Calculated properties

* Zn(C2H5)2F* + RuOF3* → RuO(C2H5)F3* + Zn(C2H5)F* on Ru(0001): optB88-vdW//rev-vdW-DF2 (remark: this method puts whole depositions too far uphill) energy of reaction with all species adsorbed separately -0.40 eV
* CH2CCH* + O* → CH2CC* + OH* on Mo(111): rev-vdW-DF2 (remark: not checked against measurements) energy of reaction with all species adsorbed separately 0.28 eV